First-principles data

| Formula | Symmetry | Theory | Ni–neighbour distance averaged over the 13 closest atoms [Å] |
|---|---|---|---|
| Hf$_2$Fe$_2$Ir$_4$CoNi$_3$Ga$_4$ | Fmm2 | GGA-PBEsol | 2.720 |